## LaYBi$_{2}$ (11$\bar{2}$0) (R$\bar{3}$m), 11.3 Å thick
r2SCAN results
average distance from each atom to its closest neighbor: 3.154 Å
distance between the top and bottom atomic planes of the slab: 9.477 Å
minimum nearest-neighbour distance: 3.029 Å

## MgCo$_{3}$Al$_{2}$ (110) (P4/mmm), 4.0 Å thick
PBEsol results
average distance from each atom to its closest neighbor: 2.420 Å
distance between the top and bottom atomic planes of the slab: 2.930 Å
minimum nearest-neighbour distance: 2.339 Å

## Pd$_{2}$InSb (001) (P2$_{1}$/c), 12.3 Å thick
PBEsol results
average distance from each atom to its closest neighbor: 2.642 Å
distance between the top and bottom atomic planes of the slab: 11.29 Å
minimum nearest-neighbour distance: 2.555 Å

## AuAl (010) (Pnma), 5.3 Å thick
r2SCAN results
average distance from each atom to its closest neighbor: 2.524 Å
distance between the top and bottom atomic planes of the slab: 3.311 Å
minimum nearest-neighbour distance: 2.509 Å

## VMo$_{2}$CrN$_{4}$ (11$\bar{2}$0) (P3m1), 6.9 Å thick
r2SCAN results
average distance from each atom to its closest neighbor: 1.986 Å
distance between the top and bottom atomic planes of the slab: 5.632 Å
minimum nearest-neighbour distance: 1.871 Å

## Pt$_{7}$AlGe$_{2}$ (100) (I4/mmm), 7.9 Å thick
r2SCAN results
average distance from each atom to its closest neighbor: 2.506 Å
distance between the top and bottom atomic planes of the slab: 6.672 Å
minimum nearest-neighbour distance: 2.434 Å

## TiMnO$_{4}$ (100) (I$\bar{4}$m2), 5.6 Å thick
r2SCAN results
average distance from each atom to its closest neighbor: 1.824 Å
distance between the top and bottom atomic planes of the slab: 4.616 Å
minimum nearest-neighbour distance: 1.755 Å

## SrMgAgAl$_{2}$ (010) (Imm2), 6.8 Å thick
r2SCAN results
average distance from each atom to its closest neighbor: 2.788 Å
distance between the top and bottom atomic planes of the slab: 4.925 Å
minimum nearest-neighbour distance: 2.547 Å

## Zr3GeO (Cmcm), (110) surface, 6.7 Å film
r2SCAN results
average distance from each atom to its closest neighbor: 2.317 Å
distance between the top and bottom atomic planes of the slab: 5.590 Å
minimum nearest-neighbour distance: 2.182 Å

## LiUN2 (I41/amd), (001) surface, 8.3 Å film
PBEsol results
average distance from each atom to its closest neighbor: 2.181 Å
distance between the top and bottom atomic planes of the slab: 5.573 Å
minimum nearest-neighbour distance: 2.164 Å

## TaW$_{2}$MoP$_{4}$ (11$\bar{2}$0) (P$\bar{6}$m2), 4.8 Å thick
r2SCAN results
average distance from each atom to its closest neighbor: 2.423 Å
distance between the top and bottom atomic planes of the slab: 3.730 Å
minimum nearest-neighbour distance: 2.333 Å

## CdZn$_{2}$SSe$_{2}$ (100) (I$\bar{4}$m2), 4.0 Å thick
HSE06 results
average distance from each atom to its closest neighbor: 2.361 Å
distance between the top and bottom atomic planes of the slab: 3.561 Å
minimum nearest-neighbour distance: 2.249 Å

## KNi$_{2}$Sb$_{2}$P$_{2}$ (100) (Immm), 6.3 Å thick
r2SCAN results
average distance from each atom to its closest neighbor: 2.397 Å
distance between the top and bottom atomic planes of the slab: 4.643 Å
minimum nearest-neighbour distance: 2.103 Å

## Sr$_{4}$Mg$_{3}$Zn$_{2}$ (110) (C2/m), 12.8 Å thick
r2SCAN results
average distance from each atom to its closest neighbor: 3.051 Å
distance between the top and bottom atomic planes of the slab: 12.35 Å
minimum nearest-neighbour distance: 2.752 Å

## LaYP$_{2}$ (10$\bar{1}$0) (R$\bar{3}$m), 10.6 Å thick
r2SCAN results
average distance from each atom to its closest neighbor: 2.738 Å
distance between the top and bottom atomic planes of the slab: 9.300 Å
minimum nearest-neighbour distance: 2.601 Å

## La$_{3}$NTeSe (110) (P2$_{1}$/m), 7.6 Å thick
r2SCAN results
average distance from each atom to its closest neighbor: 2.635 Å
distance between the top and bottom atomic planes of the slab: 7.038 Å
minimum nearest-neighbour distance: 2.126 Å

## La$_{4}$CoBi$_{2}$ (100) (I4/mmm), 7.4 Å thick
r2SCAN results
average distance from each atom to its closest neighbor: 2.923 Å
distance between the top and bottom atomic planes of the slab: 5.716 Å
minimum nearest-neighbour distance: 2.402 Å

## RbKCd$_{2}$As$_{2}$ (11$\bar{2}$0) (P$\bar{3}$m1), 9.0 Å thick
HSE06 results
average distance from each atom to its closest neighbor: 2.828 Å
distance between the top and bottom atomic planes of the slab: 7.484 Å
minimum nearest-neighbour distance: 2.481 Å

## Ba$_{4}$SrAu (110) (P2$_{1}$/m), 10.6 Å thick
r2SCAN results
average distance from each atom to its closest neighbor: 3.480 Å
distance between the top and bottom atomic planes of the slab: 9.728 Å
minimum nearest-neighbour distance: 3.096 Å

## TiAl (010) (Pmma), 17.4 Å thick
r2SCAN results
average distance from each atom to its closest neighbor: 2.777 Å
distance between the top and bottom atomic planes of the slab: 15.50 Å
minimum nearest-neighbour distance: 2.732 Å

## AuCoS$_{2}$ (010) (P2/c), 13.2 Å thick
r2SCAN results
average distance from each atom to its closest neighbor: 2.231 Å
distance between the top and bottom atomic planes of the slab: 11.70 Å
minimum nearest-neighbour distance: 2.119 Å

## Tl$_{2}$CdGeS$_{4}$ (100) (I$\bar{4}$2m), 3.8 Å thick
HSE06 results
average distance from each atom to its closest neighbor: 2.533 Å
distance between the top and bottom atomic planes of the slab: 2.297 Å
minimum nearest-neighbour distance: 2.241 Å

## Zr$_{2}$Ta$_{2}$Rh (110) (I4/mmm), 9.4 Å thick
r2SCAN results
average distance from each atom to its closest neighbor: 2.717 Å
distance between the top and bottom atomic planes of the slab: 7.086 Å
minimum nearest-neighbour distance: 2.677 Å

## MoP$_{2}$ (100) (Cmc2$_{1}$), 7.8 Å thick
r2SCAN results
average distance from each atom to its closest neighbor: 2.260 Å
distance between the top and bottom atomic planes of the slab: 6.491 Å
minimum nearest-neighbour distance: 2.171 Å